Calculations on orthorhombic Mg₂ZnIn₂ (Amm2, orthorhombic) with r²SCAN yield a spectral width of the hyperbolic regime of 0.00 eV and a mean imaginary dielectric constant ε₂ due to interband transitions at wavelengths of 800 to 2500 nm of 40.
Calculations on tetragonal SrIrPdIn₂ (P4/nmm, tetragonal) with r²SCAN yield a spectral width of the hyperbolic regime of 0.00 eV and a mean imaginary dielectric constant ε₂ due to interband transitions at wavelengths of 800 to 2500 nm of 36.
With r²SCAN, we obtain for Nb6Mo5Si (Immm) a spectral width of the hyperbolic regime of 0.00 eV and a mean imaginary dielectric constant ε₂ due to interband transitions at wavelengths of 800 to 2500 nm of 59.
With r²SCAN, we obtain for orthorhombic CaMg₂Rh (Cmcm, orthorhombic) a spectral width of the hyperbolic regime of 0.00 eV and a mean imaginary dielectric constant ε₂ due to interband transitions at wavelengths of 800 to 2500 nm of 37.
With r²SCAN, we obtain for Ti2FeRh (P4/mmm) a spectral width of the hyperbolic regime of 0.00 eV and a mean imaginary dielectric constant ε₂ due to interband transitions at wavelengths of 800 to 2500 nm of 32.
With r²SCAN, we obtain for tetragonal BaPt₂In₂ (P4/nmm, tetragonal) a spectral width of the hyperbolic regime of 0.00 eV and a mean imaginary dielectric constant ε₂ due to interband transitions at wavelengths of 800 to 2500 nm of 35.
Calculations on tetragonal Nb₂RhPd (P4/mmm, tetragonal) with r²SCAN yield a spectral width of the hyperbolic regime of 0.00 eV and a mean imaginary dielectric constant ε₂ due to interband transitions at wavelengths of 800 to 2500 nm of 44.
With r²SCAN, we obtain for Ba5AuIn4 (P4/mmm) a spectral width of the hyperbolic regime of 0.00 eV and a mean imaginary dielectric constant ε₂ due to interband transitions at wavelengths of 800 to 2500 nm of 27.
Calculations on rhombohedral Ir₃Sn₄ (R3̄m, rhombohedral) with r²SCAN yield a spectral width of the hyperbolic regime of 0.00 eV and a mean imaginary dielectric constant ε₂ due to interband transitions at wavelengths of 800 to 2500 nm of 28.
Calculations on monoclinic Zr₆C₃O₂ (C2/m, monoclinic) with r²SCAN yield a spectral width of the hyperbolic regime of 0.00 eV and a mean imaginary dielectric constant ε₂ due to interband transitions at wavelengths of 800 to 2500 nm of 41.
Calculations on orthorhombic Sr₂Ir₅Si₄ (Fmmm, orthorhombic) with r²SCAN yield a spectral width of the hyperbolic regime of 0.00 eV and a mean imaginary dielectric constant ε₂ due to interband transitions at wavelengths of 800 to 2500 nm of 23.
Calculations on ZnIn4 (I4/mmm) with r²SCAN yield a spectral width of the hyperbolic regime of 0.00 eV and a mean imaginary dielectric constant ε₂ due to interband transitions at wavelengths of 800 to 2500 nm of 56.